Simulation summary

* Ga3Hg (R-3m): GGA-PBEsol net spin moment 0.0 μB/atom
* IrSSb (Pca2_1): r²SCAN net spin moment 0.0 μB/atom
* cinnabar-type HgO (P3_121): optB86b-vdW net spin moment 0.0 μB/atom
* PbZrS3 (Pnma): r²SCAN net spin moment 0.0 μB/atom
* Rh3In (P63/mmc): r²SCAN net spin moment 0.0 μB/atom
* AcAlS3 (P6_3/mmc): r²SCAN net spin moment 0.0 μB/atom
* NaLi3Hg2 (P6/mmm): r²SCAN net spin moment 0.0 μB/atom
* HfAuBe (P63/mmc): r²SCAN net spin moment 0.0 μB/atom